Cs$_{2}$SnO$_{2}$ (space group P$\bar{1}$), cell parameters taken from Cs$_{2}$PbO$_{2}$ / r2SCAN0 / computed smallest valence-to-conduction band gap at the same k-point: 3.175 eV